Cu2BS3 [Cmc2_1]
functional: r2SCAN
ε_2 at 0.5 eV excluding the intraband (Drude) term: 29
ε_2 at 0.75 eV excluding the intraband (Drude) term: 14
ε_2 at 1 eV excluding the intraband (Drude) term: 9.8
ε_2 at 1.25 eV excluding the intraband (Drude) term: 4.1
ε_2 at 1.5 eV excluding the intraband (Drude) term: 2.3
ε_2 at 2 eV excluding the intraband (Drude) term: 0.61

Al5Pd4Rh [P4/mmm]
functional: r2SCAN
ε_2 at 3 eV excluding the intraband (Drude) term: 7.4
ε_2 at 5 eV excluding the intraband (Drude) term: 5.2

Sn2Al2Sr [I4/mmm]
functional: r2SCAN
ε_2 at 3 eV excluding the intraband (Drude) term: 23
ε_2 at 5 eV excluding the intraband (Drude) term: 4.1

Pt3TiLa2Si4 [P-4m2]
functional: r2SCAN
ε_2 at 0.5 eV excluding the intraband (Drude) term: 31
ε_2 at 0.75 eV excluding the intraband (Drude) term: 31
ε_2 at 1 eV excluding the intraband (Drude) term: 30
ε_2 at 1.25 eV excluding the intraband (Drude) term: 22
ε_2 at 1.5 eV excluding the intraband (Drude) term: 27
ε_2 at 2 eV excluding the intraband (Drude) term: 17

Sn3Ca5 [I4/mcm]
functional: r2SCAN
ε_2 at 0.5 eV excluding the intraband (Drude) term: 5.5
ε_2 at 0.75 eV excluding the intraband (Drude) term: 4.5
ε_2 at 1 eV excluding the intraband (Drude) term: 6.2
ε_2 at 1.25 eV excluding the intraband (Drude) term: 9.4
ε_2 at 1.5 eV excluding the intraband (Drude) term: 12
ε_2 at 2 eV excluding the intraband (Drude) term: 25

Pd2Zr3N [Cmmm]
functional: r2SCAN
ε_2 at 3 eV excluding the intraband (Drude) term: 13
ε_2 at 5 eV excluding the intraband (Drude) term: 9.3

PdNiAs [P-62m]
functional: r2SCAN
ε_2 at 3 eV excluding the intraband (Drude) term: 12
ε_2 at 5 eV excluding the intraband (Drude) term: 6.4

Tc2EuO8 [P-3m1]
functional: r2SCAN+rVV10
ε_2 at 3 eV excluding the intraband (Drude) term: 0.39
ε_2 at 5 eV excluding the intraband (Drude) term: 3.6

Zn3Ir2NiZr3 [P-62m]
functional: r2SCAN
ε_2 at 0.5 eV excluding the intraband (Drude) term: 118
ε_2 at 0.75 eV excluding the intraband (Drude) term: 54
ε_2 at 1 eV excluding the intraband (Drude) term: 46
ε_2 at 1.25 eV excluding the intraband (Drude) term: 22
ε_2 at 1.5 eV excluding the intraband (Drude) term: 22
ε_2 at 2 eV excluding the intraband (Drude) term: 24

GaZn8Pt6 [R-3]
functional: r2SCAN
ε_2 at 3 eV excluding the intraband (Drude) term: 8.9
ε_2 at 5 eV excluding the intraband (Drude) term: 5.1

CoHfP [Pnma]
functional: r2SCAN
ε_2 at 3 eV excluding the intraband (Drude) term: 16
ε_2 at 5 eV excluding the intraband (Drude) term: 9.9

PtNi2Ti [Cmcm]
functional: r2SCAN
ε_2 at 3 eV excluding the intraband (Drude) term: 26
ε_2 at 5 eV excluding the intraband (Drude) term: 8.2

Sc3ZrRu [C2/m]
functional: r2SCAN
ε_2 at 0.5 eV excluding the intraband (Drude) term: 62
ε_2 at 0.75 eV excluding the intraband (Drude) term: 48
ε_2 at 1 eV excluding the intraband (Drude) term: 34
ε_2 at 1.25 eV excluding the intraband (Drude) term: 29
ε_2 at 1.5 eV excluding the intraband (Drude) term: 25
ε_2 at 2 eV excluding the intraband (Drude) term: 20

AlAu2Cu4 [I4/mmm]
functional: r2SCAN
ε_2 at 0.5 eV excluding the intraband (Drude) term: 79
ε_2 at 0.75 eV excluding the intraband (Drude) term: 58
ε_2 at 1 eV excluding the intraband (Drude) term: 44
ε_2 at 1.25 eV excluding the intraband (Drude) term: 25
ε_2 at 1.5 eV excluding the intraband (Drude) term: 14
ε_2 at 2 eV excluding the intraband (Drude) term: 9.2

RuCr2C [R3m]
functional: r2SCAN
ε_2 at 0.5 eV excluding the intraband (Drude) term: 104
ε_2 at 0.75 eV excluding the intraband (Drude) term: 68
ε_2 at 1 eV excluding the intraband (Drude) term: 61
ε_2 at 1.25 eV excluding the intraband (Drude) term: 56
ε_2 at 1.5 eV excluding the intraband (Drude) term: 55
ε_2 at 2 eV excluding the intraband (Drude) term: 46

RhCo2CaSi2 [Imma]
functional: r2SCAN
ε_2 at 3 eV excluding the intraband (Drude) term: 9.6
ε_2 at 5 eV excluding the intraband (Drude) term: 7.5

Ga2CuRhLa [P4/nmm]
functional: r2SCAN
ε_2 at 0.5 eV excluding the intraband (Drude) term: 86
ε_2 at 0.75 eV excluding the intraband (Drude) term: 45
ε_2 at 1 eV excluding the intraband (Drude) term: 36
ε_2 at 1.25 eV excluding the intraband (Drude) term: 29
ε_2 at 1.5 eV excluding the intraband (Drude) term: 26
ε_2 at 2 eV excluding the intraband (Drude) term: 20

RhMgCa [P-62m]
functional: r2SCAN
ε_2 at 3 eV excluding the intraband (Drude) term: 9.2
ε_2 at 5 eV excluding the intraband (Drude) term: 3.2

Pd2NpSi2 [I4/mmm]
functional: r2SCAN
ε_2 at 0.5 eV excluding the intraband (Drude) term: 60
ε_2 at 0.75 eV excluding the intraband (Drude) term: 42
ε_2 at 1 eV excluding the intraband (Drude) term: 29
ε_2 at 1.25 eV excluding the intraband (Drude) term: 23
ε_2 at 1.5 eV excluding the intraband (Drude) term: 19
ε_2 at 2 eV excluding the intraband (Drude) term: 13

L12 Fe3Ge
functional: r2SCAN
ε_2 at 0.5 eV excluding the intraband (Drude) term: 45
ε_2 at 0.75 eV excluding the intraband (Drude) term: 39
ε_2 at 1 eV excluding the intraband (Drude) term: 31
ε_2 at 1.25 eV excluding the intraband (Drude) term: 26
ε_2 at 1.5 eV excluding the intraband (Drude) term: 22
ε_2 at 2 eV excluding the intraband (Drude) term: 22

InCuS2 [R3m]
functional: r2SCAN
ε_2 at 3 eV excluding the intraband (Drude) term: 4.2
ε_2 at 5 eV excluding the intraband (Drude) term: 6.5

Sc4Sb2TeSe [P2/m]
functional: r2SCAN
ε_2 at 0.5 eV excluding the intraband (Drude) term: 6.3
ε_2 at 0.75 eV excluding the intraband (Drude) term: 4.0
ε_2 at 1 eV excluding the intraband (Drude) term: 5.0
ε_2 at 1.25 eV excluding the intraband (Drude) term: 6.6
ε_2 at 1.5 eV excluding the intraband (Drude) term: 8.0
ε_2 at 2 eV excluding the intraband (Drude) term: 8.5

Ba2PdPt3Ge4 [P-4m2]
functional: r2SCAN
ε_2 at 0.5 eV excluding the intraband (Drude) term: 56
ε_2 at 0.75 eV excluding the intraband (Drude) term: 51
ε_2 at 1 eV excluding the intraband (Drude) term: 38
ε_2 at 1.25 eV excluding the intraband (Drude) term: 25
ε_2 at 1.5 eV excluding the intraband (Drude) term: 21
ε_2 at 2 eV excluding the intraband (Drude) term: 11

NiSiAsP2 [Cm]
functional: r2SCAN
ε_2 at 0.5 eV excluding the intraband (Drude) term: 14
ε_2 at 0.75 eV excluding the intraband (Drude) term: 20
ε_2 at 1 eV excluding the intraband (Drude) term: 21
ε_2 at 1.25 eV excluding the intraband (Drude) term: 12
ε_2 at 1.5 eV excluding the intraband (Drude) term: 8.2
ε_2 at 2 eV excluding the intraband (Drude) term: 15

Mo3B2 [Immm]
functional: r2SCAN
ε_2 at 0.5 eV excluding the intraband (Drude) term: 88
ε_2 at 0.75 eV excluding the intraband (Drude) term: 59
ε_2 at 1 eV excluding the intraband (Drude) term: 44
ε_2 at 1.25 eV excluding the intraband (Drude) term: 34
ε_2 at 1.5 eV excluding the intraband (Drude) term: 31
ε_2 at 2 eV excluding the intraband (Drude) term: 23

Zn3RuZr2 [R-3m]
functional: r2SCAN
ε_2 at 0.5 eV excluding the intraband (Drude) term: 69
ε_2 at 0.75 eV excluding the intraband (Drude) term: 49
ε_2 at 1 eV excluding the intraband (Drude) term: 43
ε_2 at 1.25 eV excluding the intraband (Drude) term: 31
ε_2 at 1.5 eV excluding the intraband (Drude) term: 26
ε_2 at 2 eV excluding the intraband (Drude) term: 22

Sr3Pd4Sn4 [C2/m]
functional: r2SCAN
ε_2 at 3 eV excluding the intraband (Drude) term: 5.8
ε_2 at 5 eV excluding the intraband (Drude) term: 5.4

ordered Hf0.5Ti0.5Zn3 [P-6m2]
functional: r2SCAN
ε_2 at 3 eV excluding the intraband (Drude) term: 17
ε_2 at 5 eV excluding the intraband (Drude) term: 13

ordered Zr0.5Ti0.5Nb2 [P2/m]
functional: r2SCAN
ε_2 at 0.5 eV excluding the intraband (Drude) term: 104
ε_2 at 0.75 eV excluding the intraband (Drude) term: 79
ε_2 at 1 eV excluding the intraband (Drude) term: 51
ε_2 at 1.25 eV excluding the intraband (Drude) term: 42
ε_2 at 1.5 eV excluding the intraband (Drude) term: 30
ε_2 at 2 eV excluding the intraband (Drude) term: 19

ordered HgSn0.5Si0.5As2 [I-4]
functional: r2SCAN+rVV10
ε_2 at 3 eV excluding the intraband (Drude) term: 14
ε_2 at 5 eV excluding the intraband (Drude) term: 9.6

BaPd6Al12 [R-3m]
functional: r2SCAN
ε_2 at 3 eV excluding the intraband (Drude) term: 15
ε_2 at 5 eV excluding the intraband (Drude) term: 6.0

Zr5Ge3N [P6_3/mcm]
functional: r2SCAN
ε_2 at 3 eV excluding the intraband (Drude) term: 17
ε_2 at 5 eV excluding the intraband (Drude) term: 14